Within DFT (PBEsol), the (010) orthorhombic W2Si surface in Fddd, orthorhombic (film thickness 4.2 Å) is found to have a surface formation energy of 2.69 J/m2.

Within PET-OMat-S (machine-learned potential), the (10-10) hexagonal UPtIn surface in P-62m, hexagonal (film thickness 12.6 Å) is found to have a surface formation energy of 1.19 J/m2.

Within vdW-DF3-opt2, the (100) tetragonal Ti3In surface in I4/mmm, tetragonal (film thickness 8.0 Å) (remark: doubtful: it includes the strain energy of another functional's geometry) is found to have a surface formation energy of 1.87 J/m2.

Within DFT (PBEsol), the (100) monoclinic ZrTi3Nb3 surface in P2_1/m, monoclinic (film thickness 13.3 Å) is found to have a surface formation energy of 2.18 J/m2.

Within PET-OMat-S (machine-learned potential), the (11-20) trigonal CsScGeBr6 surface in P312, trigonal (film thickness 7.0 Å) is found to have a surface formation energy of 0.06 J/m2.

Within hybrid DFT (HSE06), the (11-20) trigonal RaCd2As2 surface in P-3m1, trigonal (film thickness 9.1 Å) is found to have a surface formation energy of 0.52 J/m2.

Within hybrid DFT (HSE06), the (11-20) trigonal FeCo4Ni surface in P3m1, trigonal (film thickness 3.7 Å) (remark: doubtful: it includes the strain energy of another functional's geometry) is found to have a surface formation energy of 1.57 J/m2.

Within DFT (PBEsol), the (010) surface of SnZrS3 in Pnma (3.7 Å film) is found to have a surface formation energy of 0.40 J/m2.

Within r2SCAN+SOC, the (101) tetragonal PtCuGa4 surface in P4/mmm, tetragonal (film thickness 10.1 Å) (remark: doubtful: it includes the strain energy of another functional's geometry) is found to have a surface formation energy of 1.04 J/m2.

Within DFT (r2SCAN), the (0001) surface of TaSn2 in P6222 (9.8 Å film) is found to have a surface formation energy of 1.32 J/m2.

Within DFT (r2SCAN), the (110) surface of Hf4MoPd in P4/mmm (11.7 Å film) is found to have a surface formation energy of 1.89 J/m2.

the (0001) hexagonal BaAu3Bi3 surface in P6_3/m, hexagonal (film thickness 7.2 Å) was studied in PET-MAD-S 1.6 (machine-learned potential), where its surface formation energy equals 0.36 J/m2.

Within MACE-MPA-0 (machine-learned potential), the (110) surface of CoNi2Sn4 in C2/m (7.6 Å film) is found to have a surface formation energy of 1.08 J/m2.

Within hybrid DFT (HSE06), the (001) surface of Tl6SePo2 in C2/m (8.2 Å film) (remark: doubtful: it includes the strain energy of another functional's geometry) is found to have a surface formation energy of 0.22 J/m2.

Within DFT (LDA), the (001) scheelite-type SrZnF4 surface (film thickness 5.8 Å) (remark: doubtful: it includes the strain energy of another functional's geometry) is found to have a surface formation energy of 0.72 J/m2.

the (101) tetragonal U2O2Te surface in I4/mmm, tetragonal (film thickness 3.7 Å) was studied in DFT (r2SCAN) (remark: doubtful: it includes the strain energy of another functional's geometry), where its surface formation energy equals 0.85 J/m2.

the (11-20) trigonal KMnVF6 surface in P312, trigonal (film thickness 5.5 Å) was studied in WC (remark: doubtful: it includes the strain energy of another functional's geometry), where its surface formation energy equals 0.46 J/m2.

the (110) tetragonal Y4PtIn3 surface in P4/mmm, tetragonal (film thickness 10.0 Å) was studied in DFT (PBEsol), where its surface formation energy equals 1.02 J/m2.

the (100) monoclinic Zr2MoN3 surface in C2/m, monoclinic (film thickness 5.7 Å) was studied in DFT (r2SCAN), where its surface formation energy equals 2.37 J/m2.

The (110) surface of LaCoPdP2 in P4/nmm (4.1 Å film) was studied in r2SCAN+rVV10, where its surface formation energy equals 1.42 J/m2.

the (110) tetragonal Ir4Ni5 surface in I4/mmm, tetragonal (film thickness 11.0 Å) was studied in DFT (PBEsol), where its surface formation energy equals 2.87 J/m2.

Within TPSS, the (110) surface plane of tetragonal magnesium boron nitride (Mg3BN3) in P4/mmm, tetragonal (film thickness 4.4 Å) (remark: doubtful: it includes the strain energy of another functional's geometry) is found to have a surface formation energy of 0.75 J/m2.

The (010) surface of MgZn3SeTe3 in Cm (10.7 Å film) was studied in hybrid DFT (HSE06), where its surface formation energy equals 0.24 J/m2.

the (100) tetragonal HfCuSiAs surface in P4/nmm, tetragonal (film thickness 5.4 Å) was studied in DFT (r2SCAN), where its surface formation energy equals 1.92 J/m2.

Within PBEsol+D3, the (110) tetragonal MgAu2Bi surface in P4/mmm, tetragonal (film thickness 7.3 Å) (remark: doubtful: it includes the strain energy of another functional's geometry) is found to have a surface formation energy of 1.25 J/m2.

the (11-20) trigonal Na2SrO2 surface in P-3m1, trigonal (film thickness 11.2 Å) was studied in HISS+SOC (remark: doubtful: it includes the strain energy of another functional's geometry), where its surface formation energy equals 0.94 J/m2.

The (11-20) surface of MgYNi2Si2 in P-3m1 (4.0 Å film) was studied in BLYP (remark: doubtful: it includes the strain energy of another functional's geometry), where its surface formation energy equals 1.12 J/m2.

Within DFT (r2SCAN), the (11-20) surface of Sc4Pt2AuAg in R-3m (9.3 Å film) is found to have a surface formation energy of 1.25 J/m2.

Within DFT (r2SCAN), the (10-10) surface of MgScPt in P-62m (18.4 Å film) is found to have a surface formation energy of 1.30 J/m2.

Within hybrid DFT (HSE06), the (010) orthorhombic RbAgH2Br4 surface in I222, orthorhombic (film thickness 4.0 Å) is found to have a surface formation energy of 0.05 J/m2.

The (001) surface of wolframite-type GaTaO4 in P2/c (12.4 Å film) was studied in hybrid DFT (HSE06), where its surface formation energy equals 1.47 J/m2.

Within hybrid DFT (HSE06), the (100) surface of LaPtAuSi2 in P4/nmm (8.6 Å film) (remark: doubtful: it includes the strain energy of another functional's geometry) is found to have a surface formation energy of 1.42 J/m2.